DFT results

Crystal, Space group, Case, Functional, Remark, Electron affinity [eV]
ordered In0.5Ga0.5S0.5Se0.5, Cm, "2D sheet, 1 layer", PBEsol+D3(BJ), doubtful, 4.16